Calculated properties

1. SrCaW2O8 (I-4), Ta substituting for W (site 1 of 2), 1 in 4: HSE06 calculated width of the largest electronic gap close to E_F 4.679 eV, calculated E_LUMO − E_HOMO 0.291 eV, net spin magnetic moment per cell 1 Bohr magnetons, largest atomic spin magnetic moment 0.335 Bohr magnetons
2. pyrite-type PtP2 (Pa-3, No. 205): revTPSS calculated width of the largest electronic gap close to E_F 1.161 eV, calculated E_LUMO − E_HOMO 1.161 eV
3. monoclinic Na3SbO4 (P2/c, No. 13), O-site N (N_{O}) (5-fold site), 6.25% N: HSE06@PBE calculated width of the largest electronic gap close to E_F 2.466 eV, calculated E_LUMO − E_HOMO 2.466 eV, net spin magnetic moment per cell 1 Bohr magnetons, largest atomic spin magnetic moment 0.291 Bohr magnetons
4. tetragonal ordered Al0.5Ga0.5F3 (P4/mmm, No. 123), neutral antisite Al on the Ga sublattice (Al_{Ga}), 32-atom cell: HSE06@PBE calculated width of the largest electronic gap close to E_F 7.734 eV, calculated E_LUMO − E_HOMO 7.734 eV
5. hexagonal ordered Ge1.5Si1.5N4 (P-6, No. 174), neutral Ge self-interstitial (Ge_{i}), 28-atom cell: HSE03 calculated width of the largest electronic gap close to E_F 3.192 eV, calculated E_LUMO − E_HOMO 0.764 eV
6. hexagonal CaHgOS (P63mc, No. 186), O-site F (F_{O}), under +1.6% of biaxial strain in the (0001) plane (on the ordered crystal's own axes), 25% F: HSE06 calculated width of the largest electronic gap close to E_F 0.288 eV, calculated E_LUMO − E_HOMO 0.000 eV
7. Na6MnCl8 (Fm-3m), neutral Cl vacancy (5-fold site), 30-atom cell: HSE06 calculated width of the largest electronic gap close to E_F 2.961 eV, calculated E_LUMO − E_HOMO 0.873 eV, net spin magnetic moment per cell 9 Bohr magnetons, largest atomic spin magnetic moment 4.487 Bohr magnetons
8. SnGe2Si3N8 (Pm), In substituting for Si (site 3 of 3), 11.1% In: PBEsol (remark: doubtful: the moment doesn't fit the electron count, so bands are partly filled on this k-mesh) calculated width of the largest electronic gap close to E_F 2.142 eV, calculated E_LUMO − E_HOMO 0.000 eV
9. monoclinic ordered Ga0.875Al0.125N (Cm, No. 8): HSEsol calculated width of the largest electronic gap close to E_F 3.428 eV, calculated E_LUMO − E_HOMO 3.428 eV
10. tetragonal LuSi2NbO8 (I-4m2, No. 119), Si-site In (In_{Si}) (site 1 of 2), 1 in 8: r2SCAN calculated width of the largest electronic gap close to E_F 3.502 eV, calculated E_LUMO − E_HOMO 0.000 eV
11. ZrO2 (P42/nmc), neutral Zr vacancy, 24-atom cell: HSE06@PBE calculated width of the largest electronic gap close to E_F 3.424 eV, calculated E_LUMO − E_HOMO 1.605 eV, net spin magnetic moment per cell 4 Bohr magnetons, largest atomic spin magnetic moment 0.411 Bohr magnetons; vs lab value: undoped ZrO2 (tetragonal, P42/nmc): band gap 5.8 eV
12. orthorhombic BaThBr6 (Pmma, No. 51), Th-site Sc (Sc_{Th}), 1 in 4: rVV10 calculated width of the largest electronic gap close to E_F 2.008 eV, calculated E_LUMO − E_HOMO 0.000 eV